| Formula | Symmetry | Method | Remark | Excess enthalpy over a mechanical mixture of I4mm SrZnIn<sub>3</sub> and I4mm SrZnGa<sub>3</sub> [meV/atom] |
|---|---|---|---|---|
| Sr2Zn2In3Ga3 | C2 | LDA | doubtful: it includes the strain energy of another functional's geometry | 28.18 |